First-principles data

r²SCAN predicts that BaSr2RhPd2B3N3 (P-4m2) has a crystal density of 6.43 g/cc, an E_hull (compound itself excluded from the hull) of 67 meV atom⁻¹, an atomization energy per atom of 5.28 eV/atom and a density of states at the Fermi level of 0.12 per eV per atom.

r2SCAN+rVV10 predicts that Mg2HfSn2Se8 (P2_12_12_1, orthorhombic) has a net magnetization of 0.00 μ_B/atom.

r2SCAN+rVV10 predicts that Zn2Sn2SbAs3 (C2, monoclinic) has a net magnetization of 0.00 μ_B/atom.

PBEsol predicts that Mg3Pd6Ga2Sb (I4/mmm, tetragonal) has a shear modulus of elasticity of 28 GPa and an E-modulus of 77 GPa.

r2SCAN+rVV10 gives a (10-10) slab of beryllium telluride (BeTe) (P6_3mc, hexagonal) an E_surf of 0.65 J/m2.

r²SCAN gives PaTaC2 (R-3m, rhombohedral) an E_form of -0.68 eV/atom.

r²SCAN predicts that a neutral Ni vacancy in TaNi2Pt (Pmn21) has a total magnetic moment difference (cell with one vacancy minus perfect cell) of 0.00 Bohr magnetons.

r²SCAN gives a (1 1 1) slab of ordered Sr0.5Ca0.5Ni2 (F-43m, cubic) an E_surf of 0.92 J/m2.

r²SCAN gives PtTi2O6 (P4_2/mnm, tetragonal) an E_form of -2.40 eV/atom.

r²SCAN predicts that LuHfTiRu3 (P3m1, trigonal) has a shear modulus of elasticity of 90 GPa and an E-modulus of 233 GPa.

r²SCAN predicts that ScTaC2 (Pnma) has an E_form of -0.58 eV/atom.

r²SCAN predicts that Ca5Pd2Ga (I4/mcm) has a crystal density of 3.70 g/cc, an E_hull (compound itself excluded from the hull) of -9 meV atom⁻¹, an atomization energy per atom of 3.24 eV/atom and a density of states at the Fermi level of 0.27 per eV per atom.